Calculated properties

HSE06 gives O_i× in La4Zn2In (space group No. 166) (cell size N_atoms = 28) a density of states within about 0.4 eV of the Fermi energy of 0.701 states/eV per atom.
r2SCAN predicts that RhPt3 (space group I4/mmm) has a density of states within about 0.4 eV of the Fermi energy of 1.556 states/eV per atom.
r2SCAN gives V_Fe× (next to 4 Fe and 4 Mn) in MnFe2Al (space group No. 216) (cell size N_atoms = 32) a density of states within about 0.4 eV of the Fermi energy of 0.801 states/eV per atom, a spin polarisation of the electronic states near the Fermi level of -7.20 % and a maximum atom-resolved spin moment of 3.396 μB.
HSE12s gives Ru_Ti (15-fold site) in D88 Ti5Si3 (1/20 substitution) a density of states within about 0.4 eV of the Fermi energy of 0.511 states/eV per atom.
r2SCAN gives Sr3ReO6 (space group No. 87) a density of states within about 0.4 eV of the Fermi energy of 0.276 states/eV per atom, a spin polarisation of the electronic states near the Fermi level of 91.91 % and a maximum atom-resolved spin moment of 0.549 μB.
HSEsol predicts that V_Au× in Ca2AuCu (space group No. 123) (cell size N_atoms = 32) has a density of states within about 0.4 eV of the Fermi energy of 0.569 states/eV per atom.
PBEsol predicts that Si_Ti in δ′-Ti2N (1/20 substitution) has a density of states within about 0.4 eV of the Fermi energy of 0.484 states/eV per atom.
HSE06 gives Ti2Ni2Sn (space group No. 136) a density of states within about 0.4 eV of the Fermi energy of 0.346 states/eV per atom.
r2SCAN+SOC gives Mg_i× in MgSc2RuC (space group No. 123) (cell size N_atoms = 30) a density of states within about 0.4 eV of the Fermi energy of 0.422 states/eV per atom.
r2SCAN+rVV10 gives B_i× in TaMo2RuGe8 (space group No. 6) (cell size N_atoms = 24) a density of states within about 0.4 eV of the Fermi energy of 0.274 states/eV per atom.
r2SCAN predicts that Se_S in La8P3NS3 (space group No. 166) (1/6 substitution) has a density of states within about 0.4 eV of the Fermi energy of 0.605 states/eV per atom.
PBEsol gives W_Hf× (site 2 of 3) in Hf3W3C4Si2 (space group No. 156) (cell size N_atoms = 48) (remark: doubtful: the cells may differ in a second way, such as a distortion that only some of them made, so their differences needn't come from the stated change) a density of states within about 0.4 eV of the Fermi energy of 0.396 states/eV per atom.